Simulation summary

r2SCAN meta-GGA run on tetragonal Sc3MgCo2 (P4/mmm, no. 123) finished: interband ε2 (0.5 eV) = 24, interband ε2 (0.75 eV) = 22, interband ε2 (1 eV) = 28, interband ε2 (1.25 eV) = 19, interband ε2 (1.5 eV) = 19, interband ε2 (2 eV) = 16